DFT results

Within rVV10, a two-dimensional crystal of PH4I (space group P4/nmm, tetragonal) (3L) is found to have an IP of 6.71 eV.

The (110) surface of BeCdSe2 (space group I-42d) (4.0 Å film) was studied in SCAN, where its IP equals 6.45 eV.

Within DFT (LDA), a slab cut parallel to the (010) plane of SrTa2O6 (thickness ≈ 8 Å, indices referred to the ordered cell) is found to have an IP of 6.82 eV.

O substituting for F in a sheet of CuF3 (1 in 24) was studied in HISS (remark: doubtful), where its IP equals 12.19 eV.

Within DFT (LDA), a (100) slab of BeZnSn2As4 (space group I-4, tetragonal) (film 5.7 angstroms in thickness) is found to have an IP of 4.67 eV.

A (010) slab of BaHOCl (space group Pnma, orthorhombic) (film 11.9 angstroms in thickness) was studied in DFT-PBEsol, where its IP equals 5.59 eV.

Within HSEsol, the (101) surface of Rb2PoCl6 (space group I4/m) (11.9 Å film) is found to have an IP of 7.47 eV.

A two-dimensional crystal of MgTe (space group R-3m, rhombohedral) (3L) was studied in HSEsol, where its IP equals 6.18 eV.

Within DFT (LDA), the (100) surface of Ag2GeS3 (space group Imm2) (7.6 Å film) is found to have an IP of 5.90 eV.

Within PBEsol+D3, a (100) slab of MgZnO2 (space group Pna21, orthorhombic) (film 5.7 angstroms in thickness) is found to have an IP of 5.67 eV.

The (11-20) surface of InGaF6 (space group R-3) (12.9 Å film) was studied in HISS, where its IP equals 12.23 eV.

A (001) slab of K2NaNbSe4 (space group I-42m, tetragonal) (film 10.9 angstroms in thickness) was studied in MS2, where its IP equals 5.42 eV.

Within DFT-r2SCAN, a (100) slab of Ca4PbTe5 (space group I4/mmm, tetragonal) (film 9.0 angstroms in thickness) is found to have an IP of 4.71 eV.

A (101) slab of InSb (space group P42/mnm, tetragonal) (film 12.0 angstroms in thickness) was studied in DFT-HSE06, where its IP equals 5.01 eV. Measurements on InSb (F-43m) find an ionisation energy of 4.77 eV.

A (100) slab of MgZn2Se2Te (space group Imm2, orthorhombic) (film 4.1 angstroms in thickness) was studied in DFT-r2SCAN, where its IP equals 6.14 eV.

Within DFT-HSE06, the (11-20) surface of K6AsBi (space group P-6m2) (14.9 Å film) is found to have an IP of 2.75 eV.